According to B3LYP, Mg4ZnS4Te (space group I-4) has a calculated energy band gap of 4.11 eV.
At the HSE06@PBE level, layered LiRhO2 (space group R-3m, #166) shows a calculated energy band gap of 3.26 eV.
According to HSE06, AlZn3 (space group R-3m, #166) (remark: doubtful: it relaxed to a cell whose proportions differ from the given one's by over 8%) has a calculated energy band gap of 0.00 eV.
According to r²SCAN, ordered CaTe0.2Se0.8 (space group Immm, #71) (external pressure of 1 GPa) has a calculated energy band gap of 2.13 eV.
According to HSE06, FeAs2 (iron diarsenide) (space group Pnnm, #58) (external pressure of 2 GPa) (remark: doubtful: the k-points may have missed a band edge, or a crossing of bands) has a calculated energy band gap of 1.28 eV. In experiments on FeAs2 (Pnnm) at ambient pressure, the band gap is 0.22 eV (298 K).
At the HSE06 level, AlB2N3 (space group I-4m2, #119) (+2.25% (110) biaxial strain, out-of-plane dimension fixed) shows a calculated energy band gap of 4.36 eV.
At the BEEF-vdW level, La2Rh2Ag (space group P2/m, #10) ((001) in-plane biaxial strain of -2.4%) shows a calculated energy band gap of 0.00 eV.
According to r²SCAN50+SOC, rhombohedral lanthanum aluminium oxide (space group R-3c, #167) (+2.4% [1-100] uniaxial strain, lateral dimensions fixed) has a calculated energy band gap of 8.38 eV. Experiment gives unstrained LaAlO3 (perovskite, R-3c) a band gap of 5.6 eV.
At the optB86b-vdW level, CaRh2TlSi (space group I4mm, #107) (external pressure of 5 GPa) shows a calculated energy band gap of 0.00 eV.
According to SCAN+rVV10, Ru2N (space group R-3m, #166) (external pressure of 8 GPa) has a calculated energy band gap of 0.00 eV.
At the PBEsol+D3(BJ) level, ordered Mg0.2Cd0.8Se0.6S0.4 (space group C2, #5) shows a calculated energy band gap of 0.98 eV.
According to r²SCAN, RuMn (space group R-3m) (on the lattice of NiMn) has a calculated energy band gap of 0.00 eV.
At the r²SCAN level, half-Heusler HfPtGe shows a calculated energy band gap of 1.29 eV.
According to HSE06, Cs2SeSO5 (space group P1, #1) has a calculated energy band gap of 5.07 eV.
At the PBEsol level, NaIrTe2 (space group P-3m1, #164) shows a calculated energy band gap of 0.45 eV.
At the HSE06 level, Ti3Ni (space group P4/mmm, #123) shows a calculated energy band gap of 0.00 eV.